Mo_6/F-TiN(111) (full F layer on the next N sites), lowest-energy structure found, unreacted with the surface by RPBE (remark: the same calculation in r2SCAN+rVV10 missed its lab check; a larger cell may hold a lower, longer shape; rests on an intact structure that is metastable against reacting with the surface; an idealized termination) -> splitting energy into 4-atom + 2-atom adsorbed clusters 4.76 eV